Calculated properties

ordered W0.25Mo0.75SeS0.5Te0.5 in Pm was studied in PBE+D3(BJ), where its density ρ equals 7.490 g/cc, its average nearest-neighbor distance equals 2.497 angstrom, its a equals 5.689 angstrom, its lattice parameter b equals 3.299 angstrom, its c-axis lattice parameter equals 13.08 angstrom and its conventional unit-cell parameter β equals 90.64 deg.

NbZr3HfN5 in Imm2 was studied in r2SCAN meta-GGA, where its density ρ equals 8.740 g/cc, its average nearest-neighbor distance equals 2.246 angstrom, its a equals 3.204 angstrom, its lattice parameter b equals 4.545 angstrom, its c-axis lattice parameter equals 16.05 angstrom and its average bond length from Zr to its 6 closest atoms equals 2.276 angstrom.

Within DFT (PBEsol), ordered K0.5Na1.5BaSnO4 in P1 is found to have a density ρ of 4.853 g/cc, an average nearest-neighbor distance of 2.231 angstrom, an a of 6.020 angstrom, a lattice parameter b of 6.792 angstrom, a c-axis lattice parameter of 7.379 angstrom and an average bond length from K to its 5 closest atoms of 2.608 angstrom.

Within DFT (PBE), Ag4Mg3Li in Im-3m is found to have a density ρ of 5.890 g/cc, an average nearest-neighbor distance of 2.861 angstrom, an a of 6.606 angstrom, an average bond length from Mg to its 8 closest atoms of 2.861 angstrom and an average bond length from Li to its 8 closest atoms of 2.861 angstrom.